Calculated properties

harmonic transition-state theory on RPBE//rev-vdW-DF2 gives the reaction Ti(N(CH3)2)2* + H* → Ti(N(CH3)2)* + HN(CH3)2* on Si/Ti-terminated C54-TiSi2(131) (axes a < b < c) (remark: the saddle has no imaginary mode on a rigid slab; the surface itself rearranges; the saddle is only one stage's, and another may be higher; DFT didn't follow the whole path) a log10(kf/s⁻¹) at 200 °C, per site at unit coverages of -4.4, a log10(kf/s⁻¹) at 300 °C, per site at unit coverages of -1.6, a log10(kf/s⁻¹) at 400 °C, per site at unit coverages of 0.5 and a log10 kb (s⁻¹ per site, unit coverages) at 300 °C of 5.0.
scalar-relativistic r2SCAN predicts that a neutral S atom interacting with a neutral I atom in vacuum (lowest electronic state found) has a gap from the lowest to the next electron configuration found with the atoms 0.8 Å apart of 0.43 eV, a gap from the lowest to the next electron configuration found with the atoms 0.9 Å apart of 0.45 eV and a gap from the lowest to the next electron configuration found with the atoms 1 Å apart of 0.86 eV.
a collision-limit estimate on CCSD(T)//PBE0-D3(BJ) gives the gas-phase reaction Si(OMe)3(SH) → Si(OMe)3 + SH (remark: not checked against measurements) a log10 k∞ (s⁻¹), upper bound, 200 °C of -26.8, a log10 k∞ (s⁻¹), upper bound, 300 °C of -19.0 and a log10 k∞ (s⁻¹), upper bound, 400 °C of -13.6.
BEEF-vdW on rescaled rev-vdW-DF2 geometries predicts that substitutional Mo (Si site, 1.4 Å deep) in Si-terminated RhSi(011) (MnP prototype) (axes b < a < c) (remark: the same calculation in rev-vdW-DF2 missed its lab check on pure metals; a whole plane shifted sideways, so it may depend on the slab's size) has a formation energy of substitutional Mo on the Si site (referenced to the elemental solids) of 3.17 eV.
r²SCAN gives magnesium substituting for silicon neighboring phosphorus substituting for silicon in β-Si3N4 (charge -1, C1 symmetry, local vibrational mode: the 2nd highest of 4 found about its light atoms, mostly of atoms other than the defect's P) (remark: further local modes may be missing) a squared amplitude of the normalized mass-weighted eigenvector on a N atom close to the defect of 0.40, a mode kinetic energy fraction on N at 1.57 Å from the defect's P of 0.28 and a KE(defect P)/KE(mode) of 0.06.
r2SCAN+rVV10//rev-vdW-DF2 predicts that the reaction Ru(cymene)* → Ru(cyclo[C(C(CH3)2)CHCHC(CH3)CHCH])* + H* on Ru(10-11) (cymene: p-cymene) (remark: the same calculation in rev-vdW-DF2 missed its lab check) has an energy barrier for the surface reaction from the adsorbed initial state of 0.75 eV.
r2SCAN ΔSCF on r2SCAN+rVV10 geometries gives a Br atom (bonded to 3 Ir of the surface) of adsorbed atomic Br on adsorbate-free Ir (111) facet (coverage 0.98 per nm²) (remark: not checked against measurements) a Br 3d5/2 core-electron binding energy shift (ΔCEBE) relative to Br bound to H in an isolated HBr molecule once the adsorbate-free substrate's work function is added of -2.53 eV, a Br 3d5/2 BE shift, initial-state part (adsorbate-free surface WF added, reference: Br bonded to H in gas-phase HBr) of 1.75 eV and a Br 3d5/2 BE shift due to final-state effects, referenced to Br bound to H in HBr vapor (WF of the adsorbate-free surface added to the BE) of -4.28 eV.
optB88-vdW//rev-vdW-DF2 predicts that MoCl2* → MoCl* + Cl* on Mo(110) already carrying 7.1 × 10¹⁴ N adatoms/cm² (1.12 nm² cell) (remark: this method puts whole depositions too far uphill; the layer rearranges into a higher form than its reference, and a lower one may exist) has an energy change of the surface reaction, each species adsorbed on its own of -0.23 eV.
r2SCAN+rVV10//rev-vdW-DF2 predicts that the reaction Ti(NH3)Cl* → Ti(NH2)Cl* + H* on N/Ti-terminated TiN(100) (remark: the same calculation in rev-vdW-DF2 missed its lab check) has an energy barrier for the surface reaction from the adsorbed initial state of 0.48 eV.
HSE06-D3//r2SCAN+rVV10 predicts that AlMe3 adsorbed on hydroxylated anatase TiO2(001), with 4.7 terminal OH per nm² (coverage 0.78 per nm², intact) (remark: not checked against measurements; the real surface's reconstruction is left out; counts from the monomer, though the vapour can be largely dimers; at best metastable, as a reacted form is lower in r2SCAN+rVV10) has an Ead (negative values indicate attraction to the surface) of -1.46 eV.
LAK on r2SCAN geometries predicts that a hydroxyl's H at interstitial H (charge +1) in non-crystalline In–Ga–Zn oxide with [In]:[Ga]:[Zn] = 4:1:1 (remark: such values missed their lab check, which had only other elements; a learned potential made the glass; some sites aren't minima in HSE06; some sites include a lasting rearrangement of the glass) has an average absolute value of C_Q(²H) across 16 sites of 0.220 MHz, a magnitude of the ²H NQCC C_Q, lowest of 16 sites of 0.133 MHz, a ²H C_Q magnitude (max. of 16 sites) of 0.283 MHz, a spread (1 s.d.) in the absolute value of the nuclear quadrupole coupling constant C_Q of ²H among 16 sites of 0.045 MHz, a size of the quadrupole coupling C_Q of ²H (mean over the 3 sites where its O is bonded to 2 In) of 0.216 MHz and an absolute ²H quadrupole coupling constant C_Q, averaged over the 5 sites where the attached O is coordinated by 2 In and 1 Zn of 0.211 MHz.
HSE06 on r2SCAN geometries predicts that a Zn atom (neighbours O at 1.94, 1.94 and 1.96 Å; nearest metal Zn at 2.94 Å; 2.03 Å from the defect) at an O vacancy (charge +1; the missing O was bonded to 4 Zn; nearest metals Zn at 1.5 Å, Zn at 2.0 Å, Zn at 2.0 Å, Zn at 2.9 Å and Zn at 3.5 Å) in amorphous Ga-Zn-O with Ga:Zn = 1:5 (remark: not checked against measurements; a learned potential made the glass; the isotropic part lacks core polarization; this form is never the stable one in HSE06) has an isotropic ⁶⁷Zn hyperfine coupling constant of 97.0 MHz, a smallest-magnitude principal component of the zinc-67 hyperfine interaction of 90.0 MHz, a ⁶⁷Zn hyperfine principal value (intermediate in magnitude) of 91.0 MHz and a largest-magnitude principal value of the ⁶⁷Zn hyperfine tensor of 109 MHz.
rev-vdW-DF2 predicts that the elementary step MoOBr* → MoO* + Br* on β-Mo2N(001) (Mo/N termination) (remark: the saddle has no imaginary mode on a rigid slab) has a Mo–Br distance in the transition state, breaking bond of 3.71 Å, a net atomic Bader charges summed over the adsorbate in the transition state of -0.91 e and a ZPVE correction to the forward barrier height of -0.02 eV.
r2SCAN+rVV10 gives the reaction OH* + BuPO3H2 → O2P(OH)Bu* + H2O (BuPO3H2 = butylphosphonic acid) on methylated amorphous SiO2 (a model of SiOCH), with 2.8 Si-CH3 and 1.4 OH per nm² (1.45 nm² cell) (remark: not checked against measurements; one patch of a glass that a learned potential made; the slab may have a lower form) a reaction energy from the separated reactants to the adsorbed products of -0.85 eV, a reaction energy from the separated reactants to the separated products of -0.32 eV, an annealed-surface reaction energy, separated reactants to separated products of -0.48 eV and an energy required to desorb the gaseous product of 0.53 eV.
r2SCAN+rVV10 gives the reaction Al* + 3 CH3COOH(g) → Al vacancy holding 3 H + Al(CH3COO)3(g) at a top Al atom (originally bonded to 3 O) on unmodified α-Al2O3(0001) surface (1.37 nm² cell) (remark: this method missed its lab check on which materials etch) an overall reaction energy, normalized per atom removed of -2.46 eV.
HSE06 gives an O vacancy in a stack of orthorhombic Hf0.5Zr0.5O2 between W(001) electrodes (4.0 Å from the electrode's outer plane at interface 2, in the orthorhombic Hf0.5Zr0.5O2, at a site bonded to 1 Hf + 2 Zr, 7.5×10¹³ per cm²) (remark: one site in one model; not checked against measurements) an E_form (EF = electrode Fermi level, μ referenced to molecular O2) of 5.99 eV, a scavenging energy for moving this site's O to an interstitial site inside the electrode (negative = favourable) of 6.03 eV and a ΔE_seg of O from this site to the nearer interface (negative = favourable) of 1.25 eV.
scalar-relativistic r2SCAN gives a neutral Sr atom interacting with a neutral Lu atom in vacuum (lowest electronic state found, relative to the separate atoms) (remark: not checked against measurements) a pair interaction energy at an interatomic distance of 1.4 Å of 43.09 eV, a pair interaction energy at an interatomic distance of 1.5 Å of 29.58 eV, a pair interaction energy at an interatomic distance of 1.6 Å of 20.42 eV, a pair interaction energy at an interatomic distance of 1.8 Å of 9.983 eV, a pair interaction energy at an interatomic distance of 2 Å of 5.133 eV and a pair interaction energy at an interatomic distance of 2.2 Å of 2.561 eV.
r²SCAN predicts that an O atom (bonded to 3 In at 2.09 to 2.17 Å) in non-crystalline In–Ga–Zn oxide with [In]:[Ga]:[Zn] = 3:2:1 (defect-free, quenched sample 1) (remark: such values missed their lab check; a learned potential made the glass) has a nuclear quadrupole coupling constant C_Q of ¹⁷O of 3.47 MHz and an electric field gradient asymmetry parameter of 0.87.
B2GP-PLYP-D3(BJ)//ωB97X-D3(BJ) predicts that the gas-phase dissociation Si(vinyl)Cl → Si(vinyl) + Cl (remark: not checked against measurements) has a D_0 of 4.51 eV.
rev-vdW-DF2 gives Al(MeCp)(CH3) adsorbed on Al/Sc-terminated Al3Sc(111) a shortest bond from adsorbate Al to surface Al of 2.60 Å, a smallest bond length between Al of the adsorbate and Sc of the surface of 2.84 Å, a smallest bond length between C of the adsorbate and Sc of the surface of 2.77 Å, a maximum Al-C bond length within the adsorbate of 2.08 Å and a max. C-C bond length (adsorbate) of 1.49 Å.
r²SCAN gives nitrogen substituting for oxygen in HfZrO4 [Pc] (polar orthorhombic phase, Hf and Zr in alternate (001) planes, charge +3, on the O site with 2 Zr at 2.04 to 2.16 Å and 1 Hf at 2.13 Å) a Bader effective charge of an individual O atom at a distance of 1.9 Å from the defect center of -0.92 e, a Bader effective charge of an individual O atom at a distance of 2.0 Å from the defect center of -0.88 e, a Bader effective charge of an individual Zr atom at a distance of 2.1 Å from the defect center of 2.60 e, a Bader effective charge of an individual Hf atom at a distance of 2.2 Å from the defect center of 2.59 e, an average net Bader charge of 4 oxygen atoms at a distance of 2.7 Å from the defect centre of -1.33 e and a Bader effective charge of an individual O atom at a distance of 3.0 Å from the defect center of -1.32 e.
rev-vdW-DF2 with spin-orbit coupling predicts that a 5-layer stack of BN in Ab Bc Ca Bc Cb stacking (sites lettered from the bottom, anions in capitals) (remark: not checked against measurements) has an energy of the conduction band bottom at M with the top-side vacuum level set to zero of -1.776 eV, a fraction of the CBM probability density in layer 1 from the bottom of 5 %, a fraction of the CBM probability density in layer 2 from the bottom of 18 %, a fraction of the CBM probability density in layer 3 from the bottom of 50 %, a fraction of the CBM probability density in layer 4 from the bottom of 21 % and a fraction of the CBM probability density in layer 5 from the bottom of 6 %.
r²SCAN gives an In atom (with a share of the trapped electrons; neighbours O at 2.16, 2.19, 2.24, 2.28 and 2.36 Å; nearest metal In at 3.07 Å; 1.8 Å from the defect) at an O vacancy (charge 0; the missing O was bonded to 4 In; nearest metals In at 1.6 Å, In at 1.8 Å, In at 2.4 Å, In at 2.5 Å and In at 3.7 Å) in am-In2O3 (remark: not checked against measurements; a learned potential made the glass; with the core hole its sign may differ) an initial-state contribution to the In 1s binding energy shift from the average over In atoms in the defect-free film of 0.29 eV and an In 1s BE shift (initial state only, same atom, defective minus pristine) of 0.49 eV.
r2SCAN-D4//ωB97X-D3(BJ) gives the gas-phase dissociative electron attachment e⁻ + SiH2Ph → SiHPh⁻ + H (remark: not checked against measurements) a thermodynamic threshold (T = 0 K) of 1.65 eV.